First-principles data

PBEsol ΔSCF on r2SCAN+rVV10 geometries run on hydroxylated (0001) slab of wurtzite ZnO (bridging OH: 5.6 nm⁻²), surface Zn atom (bonded to 4 O; 1.3 Å below the adsorbate-free surface's top heavy atom) beside intact adsorbed SiMe3(NMe2), coverage 0.92 per nm² (remark: its lab check passed, but had no case like this; the slab has an unscreened polarization field; the slab's own field lowers the top's lines by roughly 0.2 eV against the substrate's; a bond of the surface opens) finished: binding energy offset of the zinc 2p3/2 photoemission peak from the substrate's own peak = 0.21 eV
r2SCAN on HSE06 geometries run on monoclinic HfO2 [P21/c], La on Hf's site next to Sn on Hf's site, charge 0, spin 1/2, about C1 symmetry, nucleus: Hf with 7 O at 2.03 to 2.21 Å, 2.18 Å from the atom with the most spin (remark: the isotropic part lacks core polarization) finished: isotropic component of the ¹⁷⁷Hf hyperfine tensor = -10.3 MHz, axial part (A∥ − A_iso)/2 of the ¹⁷⁷Hf hyperfine tensor = -0.55 MHz